Computed values

formula	symmetry	functional	shortest distance from Sb to its first shell of neighbours [Å]	longest distance from Sb to its first shell of neighbours [Å]
SbSe₂	C2/m, #12	HSE06+D3	2.568	2.884